Computed values

Q: What does r²SCAN give for Be interstitial at the In-core 90° Shockley partial dislocation in indium(III) phosphide (F-43m) (Burgers vector 1/6⟨112⟩, line along ⟨110⟩, glide plane (111), core structure: glide set, with the double-period reconstruction, one defect per 16.7 Å of line) (remark: this method missed its lab check in Si; the clean core has a lower form, which was corrected for; the core shifts or is rebuilt, so it depends on the defects' spacing; includes the potential of a charged line, which depends on the cell)?
A: The dislocation binding energy of the defect with charge +2, positive if attractive is 1.50 eV.